First-principles data

r²SCAN+U+rVV10 gives triclinic CoH10As4O16 [P-1] a Co 3d electron count per atom (filled states) of 7.2, a Co 3d-band center vs. VBM (occupied states) of -2.11 eV, a H 1s electron count per atom (filled states) of 0.3, a H 1s-band center vs. VBM (occupied states) of -7.70 eV, an As 4s electron count per atom (filled states) of 0.6 and an As 4s-band center vs. VBM (occupied states) of -10.18 eV.

r²SCAN gives Sc4PdPt2Zn [R-3m] a Zn 3d electron count per atom (filled states) of 9.9 and an occupied Zn 3d band center relative to the Fermi level of -7.55 eV.

r²SCAN gives AmTaO2N [Ama2] an O 2p electron count per atom (filled states) of 4.9, an occupied O 2p band center relative to the Fermi level of -5.77 eV, a N 2p electron count per atom (filled states) of 4.0 and an occupied N 2p band center relative to the Fermi level of -4.36 eV.

r²SCAN predicts that triclinic Bi4(BO3)4(O2) [P-1] has a Bi 6s electron count per atom (filled states) of 1.8, a Bi 6s-band center vs. VBM (occupied states) of -8.19 eV, a Bi 6p electron count per atom (filled states) of 1.3, a Bi 6p-band center vs. VBM (occupied states) of -3.77 eV, a B 2p electron count per atom (filled states) of 1.0 and a B 2p-band center vs. VBM (occupied states) of -4.46 eV.

r²SCAN gives Cr3FeNi12 [P4/mmm] a Cr 3d electron count per atom (filled states) of 5.1, an occupied Cr 3d band center relative to the Fermi level of -2.24 eV, a Fe 3d electron count per atom (filled states) of 6.6, an occupied Fe 3d band center relative to the Fermi level of -3.74 eV, a Ni 3d electron count per atom (filled states) of 8.8 and an occupied Ni 3d band center relative to the Fermi level of -2.23 eV.

r²SCAN predicts that monoclinic SrLaReN4 [P2_1/m] has a N 2p electron count per atom (filled states) of 4.1 and a N 2p-band center vs. VBM (occupied states) of -1.93 eV.

r²SCAN predicts that YRe2 [P63/mmc] has an Y 4d electron count per atom (filled states) of 2.2, an occupied Y 4d band center relative to the Fermi level of -2.29 eV, a Re 5d electron count per atom (filled states) of 5.9 and an occupied Re 5d band center relative to the Fermi level of -2.73 eV.

r²SCAN+U gives KUPuBr6 [P-31c] a K 3p electron count per atom (filled states) of 6.0, a K 3p-band center vs. VBM (occupied states) of -15.66 eV, a U 6d electron count per atom (filled states) of 1.5, a U 5f electron count per atom (filled states) of 3.2, a U 5f-band center vs. VBM (occupied states) of -1.53 eV and a Pu 6d electron count per atom (filled states) of 1.2.

r²SCAN+rVV10 predicts that trigonal KCdSbCl6 [P312] has a K 3p electron count per atom (filled states) of 6.0, a K 3p-band center vs. VBM (occupied states) of -12.02 eV, a Cd 4d electron count per atom (filled states) of 10, a Cd 4d-band center vs. VBM (occupied states) of -7.29 eV, a Sb 5s electron count per atom (filled states) of 2.0 and a Sb 5s-band center vs. VBM (occupied states) of -6.91 eV.

r²SCAN predicts that orthorhombic PdAu2Ga3 [Pmc2_1] has a Pd 4d electron count per atom (filled states) of 9.3, an occupied Pd 4d band center relative to the Fermi level of -3.89 eV, an Au 5d electron count per atom (filled states) of 9.6, an occupied Au 5d band center relative to the Fermi level of -5.35 eV, a Ga 4s electron count per atom (filled states) of 1.2 and an occupied Ga 4s band center relative to the Fermi level of -6.74 eV.

r²SCAN gives orthorhombic Y2Ni3Zn [Fmmm] an Y 4d electron count per atom (filled states) of 2.2, an occupied Y 4d band center relative to the Fermi level of -2.38 eV, a Ni 3d electron count per atom (filled states) of 8.9, an occupied Ni 3d band center relative to the Fermi level of -1.89 eV, a Zn 3d electron count per atom (filled states) of 9.9 and an occupied Zn 3d band center relative to the Fermi level of -7.54 eV.

r²SCAN+rVV10 gives alpha-UO2(OH)2 a H 1s electron count per atom (filled states) of 0.3 and a H 1s-band center vs. VBM (occupied states) of -5.54 eV.